Simulation summary

NiSi2Ti (space group P4/mmm), Sc(Ti) center, 1 out of 8 by PET-OMat-S (machine-learned potential) => substitution energy E_sub 0.17 eV
CGe3Si4 (space group P1), B(C) center, 1 out of 4 by MACE-MPA-0 (machine-learned potential) => substitution energy E_sub -0.44 eV
tungsten disulfide, P(S) center in a sheet, 1 out of 24 by RPBE (remark: doubtful: it includes the strain energy of another functional's geometry) => substitution energy E_sub 1.85 eV
Al3CuNi (space group P3m1), Ge(Al) center (next to 6 Al, 2 Cu and 3 Ni), 1 out of 18 by DFT (PBE) => substitution energy E_sub 0.78 eV
Co4NbTa (space group F-43m), W(Nb) center, 1 out of 4 by DFT (PBEsol) => substitution energy E_sub 0.55 eV
S4TaW (space group P-6m2), Cl(S) center (next to 3 W), 1 out of 16 by PBE+D3(BJ) => substitution energy E_sub 0.93 eV
BrClK2O6 (space group R3m), Se(Cl) center, 1 out of 4 by DFT (PBEsol) => substitution energy E_sub -1.33 eV
BeO2Zn (space group I-42d), Au(Zn) center, 1 out of 10 by DFT (PBEsol) (remark: doubtful: it includes the strain energy of another functional's geometry) => substitution energy E_sub 4.88 eV